compound; symmetry; functional; result
ordered In1.5Ga0.5O3; R-3, #148; r2SCAN shifted to the HSE06 gap; "n(0) 1.97; ion-clamped dielectric constant 3.88; n(589 nm) 2.02; zero-frequency electronic birefringence Δn(0) 0.019; Δn(589 nm) 0.020; V-number 25"
MnZn2O3; Cc, #9; r2SCAN+U shifted to the HSE06 gap; "n(0) 2.00; ion-clamped dielectric constant 3.99; n(589 nm) 2.20; zero-frequency electronic birefringence Δn(0) 0.004; Δn(589 nm) 0.107; direct-transition absorption onset at α = 1 × 10⁴ cm⁻¹ 1.91 eV"
Rb4As2O7; C2; r2SCAN shifted to the HSE06 gap; "n(0) 1.62; ion-clamped dielectric constant 2.62; n(589 nm) 1.64; zero-frequency electronic birefringence Δn(0) 0.023; Δn(589 nm) 0.023; V-number 54"
Ba2FeSe3; Pnma; r2SCAN+rVV10 shifted to the HSE06 gap; "n(0) 2.30; ion-clamped dielectric constant 5.30; n(589 nm) 2.47; zero-frequency electronic birefringence Δn(0) 0.051; Δn(589 nm) 0.129; direct-transition absorption onset at α = 1 × 10⁴ cm⁻¹ 2.46 eV"